{"formula": "β-Ga2O3", "sg": "C2/m", "case": "Li-Zr pair (Li_Ga–Zr_Ga), charge 0, spin 1/2, on the Ga site with 4 O at a mean 1.84 Å and the Ga site with 6 O at a mean 2.00 Å, about C1 symmetry, nucleus: Ga with 4 O at 1.83 to 1.86 Å, 3.29 Å from the atom with the most spin", "xc": "PBEsol on HSE06 geometries", "⁶⁹Ga quadrupole coupling constant [MHz]": 16.7, "Voronoi atomic spin population ρ [electrons]": -0.001}
{"formula": "GaN", "case": "B-Mg pair (B_Ga–Mg_Ga), charge 0, spin 1/2, about C1 symmetry, nucleus: Ga with 4 N at 1.93 to 1.96 Å, 3.5 Å from the atom with the most spin", "xc": "HSE06", "⁶⁹Ga quadrupole coupling constant [MHz]": 3.89, "EFG asymmetry (V_xx − V_yy)/V_zz": 0.59, "Voronoi atomic spin population ρ [electrons]": -0.002, "s contribution to the site's PAW-sphere spin magnetisation [electrons]": -0.001, "net p-electron spin within the atom's projector augmented-wave sphere [electrons]": -0.001}